{"formula": "K2TlAsCl6", "sg": "R3", "case": "biaxially strained by +1.6% in the (11-20) plane", "xc": "DFT-r2SCAN", "remark": "without LO-TO splitting", "highest zone-center phonon frequency [cm⁻¹]": 255}